HSE06 (relaxed in HSE06) gives low-density amorphous InGaZnO₄ (5.24 g/cm³) with one O atom replaced by N (O site, first coordination shell in the undefected structure: 2 Ga (1.81, 1.85 Å) + 1 Zn (2.01 Å)) (remark: a learned potential made the glass; not checked against measurements, and a related check on crystals missed; the RPA puts such levels lower in energy; one site in one model; may include the glass's own relaxation; includes a lasting rearrangement of the glass) an E_CBM - E(-1/+1) of 0.97 eV. optB88-vdW//rev-vdW-DF2 gives tantalum adatom on the silicon-terminated TaSi₂(10-12) surface (remark: the same calculation in rev-vdW-DF2 missed its lab check) a ΔEf (reference: Ta(s)) of 0.95 eV. HSE06-D3(BJ)//r2SCAN+rVV10 gives the etch step (*Si)3SiH + HF(g) + HF(g) → (*Si)3SiF + HF(g) + H2(g) (HF replacing H, with a second HF as the proton's relay) on Si(111), with one H on each top Si atom (1.15 nm² cell) (remark: r2SCAN+rVV10 missed its lab check on barriers) an intrinsic activation energy (relative to the adsorbed reactant) of 1.48 eV, a saddle-point energy relative to the separated reactants of 1.03 eV and a reverse barrier from the adsorbed products of 2.19 eV. RPBE ΔSCF on r2SCAN+rVV10 geometries gives a surface Cu atom (bonded to 9 Cu, and to N of the adsorbate; 0.1 Å above the adsorbate-free surface's top heavy atom) beside intact adsorbed aniline on bare Cu(111) (coverage 1.14 per nm²) (remark: its lab check passed, but had no case like this) an EB(Cu 2p3/2) (EF = 0, calibrated to one experimental line) of 932.55 eV and a binding energy offset of the copper 2p3/2 photoemission peak from the substrate's own peak of -0.26 eV. TASK gives a-In-Ga-Zn-O with an In:Ga:Zn atomic ratio of 2:1:1 (remark: a learned potential made the glass; not checked against measurements) an average conduction-band electron effective mass of 0.277 m₀. transition-state theory on r2SCAN+rVV10 predicts that tetrakis(tert-butoxo)hafnium adsorbed on Ru (0001), bare (1.57 nm² supercell) has an Ea(molecular desorption, 250 °C) in the Arrhenius rate law of 2.95 eV, a base-10 logarithm of the Arrhenius A factor for non-dissociative desorption in s⁻¹ at 250 °C of 22.7, a lg(k_des/s⁻¹), molecular desorption, T = 150 °C of -12.5, a lg(k_des/s⁻¹), molecular desorption, T = 250 °C of -5.8, a lg(k_des/s⁻¹), molecular desorption, T = 350 °C of -1.2 and a lg(k_des/s⁻¹), molecular desorption, T = 450 °C of 2.0. r2SCAN+rVV10 gives the etch step (*O)3Sn(OH) + HCl(g) → (*O)3SnCl + H2O(g) (HCl replacing OH; Sn in place of the reacting Si atom) on α-cristobalite SiO2(101) with 4.9 single silanols per nm² (1.63 nm² cell) (remark: this method missed its lab check on barriers; a higher saddle may lie on the way; the saddle covers only a later part of the step) an Ea from the start of the path of 0.28 eV, a saddle-point energy relative to the separated-reactant asymptote of -0.94 eV and an overall activation energy (maximum energy rise from any state to any later state, desorption included) of 0.70 eV. r2SCAN+rVV10 gives a slab model of the orthorhombic Pca21 HfO₂ (001) surface (free-standing, 6 cation layers) (c is the polar axis, NH on O sites at 1 per 26 Å² on each surface, faces assigned from the as-cleaved polarization) (remark: not checked against measurements; the film left that phase as it relaxed, and what it became depends on the search; sensitive to the arrangement of H; the k-mesh can miss a band edge) an IP of the P+ surface of 5.70 eV, an ionisation energy I of the surface with negative bound charge of 5.70 eV, a P+ surface electron affinity of 2.34 eV, a P− surface electron affinity of 2.34 eV and a theoretical electronic band gap (counting any surface states) of 3.35 eV.